Simulation summary

Task: estimate the ωB97M-V/SMD//B3LYP-D4 with no outer waters result for the [InF(H₂O)₅]²⁺ complex in water (octahedrally coordinated, singlet spin state).
Answer: IAO partial charge of In 1.75 e, IAO partial charge on coordinated F -0.70 e, average intrinsic atomic orbital (IAO) charge per coordinated water molecule 0.19 e and IAO charge on the most positive H 0.448 e

Task: estimate the scalar-relativistic r2SCAN result for an isolated pair of neutral Si and La atoms (lowest electronic state found, spin-unrestricted).
Answer: ⟨S²⟩(R = 0.25 Å) 4.75, ⟨S²⟩(R = 0.3 Å) 4.75, ⟨S²⟩(R = 0.35 Å) 0.77, ⟨S²⟩(R = 0.4 Å) 0.76, ⟨S²⟩(R = 0.45 Å) 3.76 and ⟨S²⟩(R = 0.5 Å) 3.76